First-principles data

Crystal & System & Theory & Shortest nonbonded distance from adsorbate O to surface Ga [Å] & Largest change in W-C bond length on adsorption [Å] \\
\hline
W(CO)₆ adsorbed on the clean GaAs(110) surface & non-dissociative adsorption, θ = 0.74 nm⁻² & r2SCAN+rVV10 & 2.68 & -0.018 \\